Calculated properties

A Zr atom (in C6H18N3Zr; bonded to 3 N, and to 2 N of the surface) of the adsorbed product of the step N-H* + Zr(NMe2)4 → N-Zr(NMe2)3* + HNMe2 on (101) surface of α-cristobalite SiO2 with NH2 at a coverage of 4.9 nm⁻² (coverage = 0.61/nm2) was studied in PBEsol ΔSCF on r²SCAN+rVV10 geometries (remark: not checked against measurements; one of several forms of this termination; the surface is metastable, as it has a lower form; the product may have lower forms; less sure for a transition metal in a compound), where its core-level binding-energy shift of Zr 3d5/2 with respect to Zr bonded to 4 N in Zr(NMe2)4 vapor equals -0.53 eV.
A surface Zr atom (bonded to 6 O; 1.9 Å below the adsorbate-free surface's top heavy atom) beside reacted Ta(NMe2)5 (turned into C10H31N5Ta (with H from the slab, on O)) on hydroxylated m-ZrO2(-111) slab with 4.5 bridge-bonded OH per nm² of surface (coverage = 0.75/nm2) was studied in HSE06 ΔSCF on r²SCAN+rVV10 geometries (remark: its lab check passed, but had no case like this; other products may be lower; less sure for a transition metal in a compound), where its XPS chemical shift of Zr 3d5/2 from the substrate component equals 0.04 eV.
Within PBEsol ΔSCF on r²SCAN+rVV10 geometries, a Zr atom (in C6H18N3Zr; bonded to 3 N, and to O of the surface) of the adsorbed product of the step O-H* + Zr(NMe2)4 → O-Zr(NMe2)3* + HNMe2 on Ge(100)-(2×1) with one OH and one H coadsorbed on each dimer in a non-alternating arrangement along the row (coverage = 0.78/nm2) (remark: not checked against measurements; the product may have lower forms; less sure for a transition metal in a compound) is found to have a core-level binding-energy shift of Zr 3d5/2 with respect to Zr bonded to 4 N in Zr(NMe2)4 vapor of -0.16 eV.
A Zr atom (in C9H17N2Zr; bonded to 2 N and 5 C, and to 2 Si and Ti of the surface) of reacted ZrCp(NMe2)3 (split into C9H17N2Zr (on Si and Ti) and C2H6N (on Ti)) on bare, unpassivated (001) surface of the C54 polymorph of TiSi2 (coverage = 0.64/nm2) was studied in r²SCAN ΔSCF on r²SCAN+rVV10 geometries (remark: not checked against measurements; the thin slab distorts; the surface is metastable, as it has a lower form; other products may be lower; less sure for a transition metal in a compound), where its core-level Zr 3d5/2 binding-energy shift (relative to Zr bonded to 3 N and 5 C in gaseous ZrCp(NMe2)3, after adding the adsorbate-free surface's work function) equals -1.60 eV, its initial-state part of the Zr 3d5/2 shift (relative to Zr bonded to 3 N and 5 C in gaseous ZrCp(NMe2)3, after adding the adsorbate-free surface's work function) equals 1.07 eV and its final-state (screening) part of the Zr 3d5/2 shift (relative to Zr bonded to 3 N and 5 C in gaseous ZrCp(NMe2)3, after adding the adsorbate-free surface's work function) equals -2.67 eV.
Within PBEsol ΔSCF on r²SCAN+rVV10 geometries, a Zr atom (bonded to 4 Cl, and to 3 O of the surface) of intact adsorbed ZrCl4 on AlN(0001) surface with 3/4 of the topmost Al atoms terminated by OH and the remaining 1/4 by H2O (coverage = 1.00/nm2) (remark: not checked against measurements; the slab has an unscreened polarization field; the surface is metastable, as it has a lower form; partly dissociated, with a bond stretched by over 18%; a bond of the surface opens; less sure for a transition metal in a compound) is found to have a XPS chemical shift of Zr 3d5/2 vs. Zr bonded to 4 Cl in ZrCl4(g) of -2.24 eV.
Within r²SCAN ΔSCF on r²SCAN+rVV10 geometries, a Zr atom (in H2O2Zr; bonded to 2 O, and to 2 O of the surface) of the adsorbed product of the step O-H* + O-Zr(OH)3* → (O)2Zr(OH)2* + H2O (earlier: ZrCl4 binds at O-H and loses Cl as HCl, then H2O replaces the grafted group's Cl with OH, releasing HCl (three times)) on (-111)-oriented monoclinic HfO2 after surface hydroxylation (2.3 × 10¹⁴ terminal and 2.3 × 10¹⁴ bridging OH groups/cm²) (coverage = 0.76/nm2) (remark: not checked against measurements; the product may have lower forms; less sure for a transition metal in a compound) is found to have a XPS chemical shift of Zr 3d5/2 vs. Zr bonded to 4 Cl in ZrCl4(g) of -2.41 eV, an initial-state component of the Zr 3d5/2 binding energy shift with respect to Zr coordinated by 4 Cl atoms in gaseous ZrCl4 of -1.72 eV and a final-state effect on the Zr 3d5/2 core-electron binding energy shift from Zr bonded to 4 Cl in gaseous ZrCl4 of -0.69 eV.
A Zr atom (in Cl2Zr; bonded to 2 Cl, and to 3 N of the surface) of reacted ZrCl4 (split into Cl2Zr (on N and Si) and 2 × Cl (on Si)) on bare (10-10) face of beta-Si3N4 (coverage = 0.76/nm2) was studied in r²SCAN ΔSCF on r²SCAN+rVV10 geometries (remark: not checked against measurements; other products may be lower; less sure, as electrons probably drifted into a level that the hole pulls down; less sure for a transition metal in a compound), where its XPS chemical shift of Zr 3d5/2 vs. Zr bonded to 4 Cl in ZrCl4(g) equals -1.81 eV and its final-state effect on the Zr 3d5/2 core-electron binding energy shift from Zr bonded to 4 Cl in gaseous ZrCl4 equals -2.05 eV.